First-principles data

Formula, System, Method, Remark, Isotropic part of the ²⁹Si hyperfine tensor [MHz], b(²⁹Si) (A∥ = a + 2b) [MHz]
c-Si, "tellurium-zinc pair (Te_Si–Zn_Si), charge +1, spin 1/2, about Cs symmetry, nucleus: Si with 1 Zn at 2.32 Å and 3 Si at 2.34 Å, 4.04 Å from the atom with the most spin", HSE, "probably depends on the cell's size; rough, as it's sensitive to the k-mesh; the isotropic part lacks core polarization", 10.3, -1.25